With r2SCAN+D3(BJ), we obtain for Te4Sb3AsBr4 [Cm] (on the lattice of Te4Sb3AsI4) a calculated band gap of 0.98 eV.

Calculations on TaMo [Cmme] with DFT (r2SCAN) yield a resistivity at 300 K of 7.8 μΩ cm.